- amorphous In-Ga-Zn oxide (In:Ga:Zn = 1:1:2), Zn atom (bonded to 3 O; 3.09 Å from the defect) at an O vacancy holding one H (charge -1; as H on metal; the missing O was bonded to 1 In, 1 Ga and 2 Zn; nearest metals Zn at 2.1 Å, In at 2.3 Å, Zn at 2.3 Å, Ga at 2.5 Å and Ga at 3.4 Å): r²SCAN (remark: not checked against measurements; a learned potential made the glass; metals trap two of the electrons, and in HSE06 such forms are almost never as stable as charge +1; includes a lasting rearrangement of the glass; without the cell's charged background, about 0.2 eV higher per unit of positive charge; with the core hole its sign may differ) Zn 1s binding energy shift without final-state effects, relative to the Zn average in the defect-free film 0.57 eV, initial-state contribution to the Zn 1s binding energy shift, referenced to the same atom with no defect present -0.29 eV
- amorphous InGaZnO4 (cooled at 270 K/ps), Zn atom (bonded to 4 O; 3.01 Å from the defect) at interstitial H (charge -1; as H on metal; nearest metals Zn at 1.7 Å, In at 1.8 Å, Ga at 3.0 Å, Zn at 3.0 Å and Ga at 3.5 Å): r²SCAN (remark: not checked against measurements; a learned potential made the glass; usually not the lowest form at this charge; without the cell's charged background, about 0.2 eV higher per unit of positive charge; with the core hole its sign may differ) Zn 1s binding energy shift without final-state effects, relative to the Zn average in the defect-free film 0.29 eV, initial-state contribution to the Zn 1s binding energy shift, referenced to the same atom with no defect present 0.03 eV
- amorphous In-Zn oxide (In:Zn = 1:3), Zn atom (bonded to 4 O and 1 H; to 4 O without the defect; 1.71 Å from the defect) at interstitial H (charge -1; as H on metal; nearest metals Zn at 1.7 Å, Zn at 1.7 Å, Zn at 2.5 Å, Zn at 2.7 Å and Zn at 2.8 Å): r²SCAN (remark: not checked against measurements; a learned potential made the glass; usually not the lowest form at this charge; without the cell's charged background, about 0.2 eV higher per unit of positive charge; with the core hole its sign may differ) Zn 1s binding energy shift without final-state effects, relative to the Zn average in the defect-free film 0.06 eV, initial-state contribution to the Zn 1s binding energy shift, referenced to the same atom with no defect present -0.23 eV
- amorphous In-Ga-Zn oxide (In:Ga:Zn = 1:1:4), Zn atom (bonded to 4 O; 2.48 Å from the defect) at interstitial H (charge -1; as a hydroxyl; nearest metals Zn at 2.5 Å, Zn at 2.5 Å, Zn at 2.5 Å, Zn at 2.6 Å and Zn at 3.1 Å): r²SCAN (remark: not checked against measurements; a learned potential made the glass; metals trap two of the electrons, and in HSE06 such forms are almost never as stable as charge +1; without the cell's charged background, about 0.2 eV higher per unit of positive charge; with the core hole its sign may differ) Zn 1s binding energy shift without final-state effects, relative to the Zn average in the defect-free film -0.11 eV, initial-state contribution to the Zn 1s binding energy shift, referenced to the same atom with no defect present 0.30 eV
- amorphous indium gallium zinc oxide with an atomic ratio of In:Ga:Zn = 5:1:3, Zn atom (bonded to 4 O; 2.39 Å from the defect) at interstitial H (charge +1; as a hydroxyl; nearest metals Zn at 2.4 Å, In at 2.7 Å, Ga at 2.8 Å, In at 2.8 Å and Zn at 3.0 Å): r²SCAN (remark: not checked against measurements; a learned potential made the glass; without the cell's charged background, about 0.2 eV higher per unit of positive charge; with the core hole its sign may differ) Zn 1s binding energy shift without final-state effects, relative to the Zn average in the defect-free film 0.53 eV, initial-state contribution to the Zn 1s binding energy shift, referenced to the same atom with no defect present -0.06 eV
- amorphous indium gallium zinc oxide with an atomic ratio of In:Ga:Zn = 3:1:1, Zn atom (bonded to 5 O; 3.74 Å from the defect) at interstitial H (charge -1; as H on metal; nearest metals In at 1.9 Å, In at 1.9 Å, Ga at 2.7 Å, Zn at 3.0 Å and Zn at 3.0 Å): r²SCAN (remark: not checked against measurements; a learned potential made the glass; usually not the lowest form at this charge; includes a lasting rearrangement of the glass; without the cell's charged background, about 0.2 eV higher per unit of positive charge; with the core hole its sign may differ) Zn 1s binding energy shift without final-state effects, relative to the Zn average in the defect-free film -0.24 eV, initial-state contribution to the Zn 1s binding energy shift, referenced to the same atom with no defect present -0.03 eV
- amorphous In-Ga-Zn oxide (In:Ga:Zn = 4:2:3), Zn atom (bonded to 4 O; to 5 O without the defect; 2.26 Å from the defect) at an O vacancy holding one H (charge +1; as H on metal; the missing O was bonded to 3 In and 1 Zn; nearest metals In at 2.1 Å, In at 2.3 Å, Zn at 2.3 Å, In at 2.4 Å and Zn at 3.2 Å): r²SCAN (remark: not checked against measurements; a learned potential made the glass; without the cell's charged background, about 0.2 eV higher per unit of positive charge; with the core hole its sign may differ) Zn 1s binding energy shift without final-state effects, relative to the Zn average in the defect-free film -0.06 eV, initial-state contribution to the Zn 1s binding energy shift, referenced to the same atom with no defect present 0.47 eV
- amorphous indium gallium zinc oxide with an atomic ratio of In:Ga:Zn = 5:1:6, Zn atom (bonded to 4 O; 3.75 Å from the defect) at an O vacancy holding one H (charge -1; as H on metal; the missing O was bonded to 1 In, 1 Ga and 1 Zn; nearest metals In at 1.7 Å, In at 2.0 Å, In at 2.3 Å, Zn at 2.3 Å and Zn at 3.7 Å): r²SCAN (remark: not checked against measurements; a learned potential made the glass; the structure isn't a minimum in HSE06; metals trap two of the electrons, and in HSE06 such forms are almost never as stable as charge +1; without the cell's charged background, about 0.2 eV higher per unit of positive charge; with the core hole its sign may differ) Zn 1s binding energy shift without final-state effects, relative to the Zn average in the defect-free film 0.05 eV, initial-state contribution to the Zn 1s binding energy shift, referenced to the same atom with no defect present -0.12 eV